## monoclinic H2MnO4Sn [No. 7]
r²SCAN+rVV10 results
total magnetic moment per atom: 0.0 μB/atom